Simulation summary

Formula  Symmetry  Case  Theory  Computed smallest direct gap [eV]
In4GaNAs4(100)  I-4, tetragonal  thickness t = 9.1 Å  HSE06 hybrid DFT  1.587
SbBO3  P-1, triclinic  -  HSE03  4.577